DFT results

[HISS] quartz (SiO2) (P3_221, no. 154), S-vacancy pair (SO–VO), total spin moment of 1 μB in the -1 charge state and 0 μB in the -2 charge state, with a metastable structure in the -2 charge state (remark: the same atoms are lower as another defect; this method missed its lab check): E(−/2−) - E_VBM = 8.86 eV, E_CBM - E(−/2−) = 0.11 eV
[r2SCAN ΔSCF on r2SCAN+rVV10 geometries] (0001) face of ruthenium with 25% of its hcp hollows filled by oxygen in a 2×2 superstructure, C atom (bonded to 3 H and Al; one of 2 alike) of intact adsorbed AlHMe2, θ = 0.99 nm⁻² (remark: its lab check passed, but had no case like this; partly dissociated, with a bond stretched by over 18%; at best metastable, as a reacted form is lower): C 1s core-level binding energy (CLBE, Fermi-level reference, aligned to one measured peak) = 282.60 eV
[ωB97M-V/SMD//B3LYP-D4 with 12 explicit outer waters] [AsCl(OH)2]⁰(aq), trigonal pyramidal, S = 0: total IAO charge on the outer water molecules = 0.03 e
[HSE06 on r2SCAN geometries] amorphous InGaZnO4 generated with a cooling rate of 3 K/ps, In atom (neighbours O at 2.10, 2.11, 2.17, 2.17 and 2.35 Å; H at 2.17 Å; nearest metal Zn at 3.08 Å; 2.17 Å from the defect) at an O vacancy holding one H (charge 0; as H on metal; the missing O was bonded to 2 In, 1 Ga and 1 Zn; nearest metals Zn at 1.9 Å, Ga at 1.9 Å, In at 2.0 Å, In at 2.4 Å and Zn at 3.2 Å) (remark: not checked against measurements; a learned potential made the glass; it may ionize in a larger cell; this method's Ga and In couplings were 30 to 70% too small in two measured radicals; the isotropic part lacks core polarization; this form is never the stable one in HSE06): isotropic hyperfine constant A_iso of ¹¹⁵In = 85.0 MHz, principal ¹¹⁵In hyperfine coupling constant of least magnitude = 76.0 MHz, principal hyperfine parameter Aii of ¹¹⁵In (second largest in magnitude) = 78.0 MHz, A_max(¹¹⁵In) (hyperfine principal value of largest magnitude) = 102 MHz
[r2SCAN+rVV10] Cu4 supported on H-capped Si(111), with a single H atom per top-layer Si atom (remark: this method missed its lab check; reactions weren't searched for, so a lower one may exist): energy difference E(surface bonds broken) − E(lowest intact form) = -0.74 eV
[transition-state theory on r2SCAN+rVV10] vitreous Zn2SiO4, reaction Si-O + HF → Si-F + H-O of one molecule with one Si-O bond, for cleavage of an individual 1.64 Å Si–O bond chosen for a low-lying transition state, target Si bearing 4 O, departing O shared by 1 Si and 2 Zn at 108° and 125° to that bond (remark: not checked against measurements; a learned potential made the glass; other bonds change too; the molecule is no longer intact at the start; rough, as the saddle's unstable mode wasn't resolved; a higher saddle may lie on the way; no tunnelling or back reaction): log10(A/s⁻¹) at 25 °C (ZPE term included in A) = 12.0, log10(A/s⁻¹) at 400 °C (ZPE term included in A) = 12.6, log10(A/s⁻¹) at 900 °C (ZPE term included in A) = 12.8
[r2SCAN ΔSCF on r2SCAN+rVV10 geometries] NiAl(110) (clean surface), Ti atom (in I3Ti; bonded to 3 I, and to Ni of the surface) of reacted TiI4 (split into I3Ti (on Ni) and I (on Al and Ni)), θ = 1.08 nm⁻² (remark: not checked against measurements; other products may be lower; less sure for a transition metal in a compound): core-level Ti 2p3/2 binding-energy shift (relative to Ti bonded to 4 I in gaseous titanium tetraiodide, after adding the adsorbate-free surface's work function) = -3.38 eV, initial-state part of the Ti 2p3/2 shift (relative to Ti bonded to 4 I in gaseous titanium tetraiodide, after adding the adsorbate-free surface's work function) = -0.60 eV, final-state (screening) part of the Ti 2p3/2 shift (relative to Ti bonded to 4 I in gaseous titanium tetraiodide, after adding the adsorbate-free surface's work function) = -2.78 eV
[HSE06 ΔSCF on r2SCAN+rVV10 geometries] amorphous Al2O3 with 7.2 OH per nm², O atom (bonded to H and C; donating an H bond to O) of intact adsorbed acetic acid, coverage 0.90 per nm² (remark: one small patch, and a learned potential made the glass; the surface is metastable, as it has a lower form): O 1s XPS peak position on a binding-energy scale zeroed at the adsorbate-free surface's vacuum level and calibrated with one measured line = 539.15 eV, O 1s BE shift from the substrate signal = 3.16 eV
[r2SCAN+rVV10] bare r-TiO2(110) (r = rutile), top Ti atom (originally bonded to 5 O) carrying 2 tfac (the surface has 2 H on its O atoms; tfac = trifluoroacetylacetonate), surface unit cell of 1.15 nm² (remark: a state may be metastable; sensitive to the slab's thickness): QTAIM charge of the Ti atom = 2.38 e, Q_Bader(ligands, total) = -1.35 e, Δz of the Ti atom (positive outward) = 0.98 Å, length of the shortest bond between Ti and a surface atom = 1.93 Å, number of remaining Ti–surface bonds = 4
[rev-vdW-DF2 on r2SCAN+rVV10 geometries] one Ca atom on free-standing monolayer graphene with a pore from four removed atoms (one C and its three nearest neighbours) edged by 6 atoms each bearing one H (remark: the same calculation in r2SCAN+rVV10 missed its lab check): binding energy at the most stable site, relative to the free atom (positive = bound) = 2.25 eV, transition-state energy relative to the isolated atom, for passage through the sheet = -1.75 eV, relative energy of the deepest site (zero: adatom on pristine sheet) = -1.34 eV, energy relative to an adatom on the pristine sheet at the transition state for passing through = -0.84 eV
[harmonic transition-state theory on optB88-vdW//rev-vdW-DF2] Pt(CH2CHCH2)2(ad) + H(ad) → Pt(CH2CHCH2)(ad) + CH3CHCH2(ad) on PtSi(011) (Si termination, b < a < c) (remark: the same calculation in rev-vdW-DF2 missed its lab check on barriers; the saddle is only one stage's, and another may be higher; DFT didn't follow the whole path): log10 of the forward rate constant in s⁻¹ at 200 °C, per site at unit coverages = -6.5, log10 of the forward rate constant in s⁻¹ at 300 °C, per site at unit coverages = -3.1, log10 of the forward rate constant in s⁻¹ at 400 °C, per site at unit coverages = -0.8, log10 of the reverse rate constant in s⁻¹ at 300 °C, per site at unit coverages = -2.9
[rev-vdW-DF2//r2SCAN+rVV10] a-WO3 with 4.1 OH/nm² (W native oxide model), reaction aniline → NHPh* + H* (by N-H scission), 1.46 nm² surface unit cell (remark: not checked against measurements; one patch of a glass that a learned potential made): E(adsorbed products) − E(separated reactants) = -0.37 eV
[rev-vdW-DF2] SiF3N(CH3)2 adsorbed on Co/Si-terminated CoSi(100): closest N(ads)–Co(surf) contact = 2.17 Å, C–N bond length in the adsorbate = 1.50 Å, N–Si bond length in the adsorbate = 1.75 Å, maximum Si-F bond length within the adsorbate = 1.59 Å
[r2SCAN-D4//ωB97X-D3(BJ)] dissociative electron capture by gaseous MoI2 to give MoI + I⁻ (remark: not checked against measurements): thermochemical threshold Eth(0 K) = -0.38 eV
[PBEsol] Ta-for-Si substitution in the TaN(001)/a-SiO2/TaN(001) stack (excess O: 4.0 nm⁻²), 2.2 Å from the outermost electrode plane at interface 1, site bonded to 4 O, 8.0×10¹³ cm⁻² (remark: one site in one model; the defect moves or rebonds away from this site; includes another atom's leaving its site; not checked against measurements): formation energy at the electrode's Fermi level (against bcc Ta and Si) = -0.30 eV
[HSE06] polar orthorhombic (Pca21) HfO2 with Ba on 6.25% of the cation sites and compensating vacancies on 3.12% of the O sites, stress-free, one quasi-random Hf30Ba2O62 cell, single domain, axis 1 the long one and 3 along the polarization as counted from fluorite (remark: not checked against measurements): C11 = 328 GPa, C22 = 341 GPa, C33 = 356 GPa, C23 = 107 GPa, C13 = 91 GPa, C12 = 114 GPa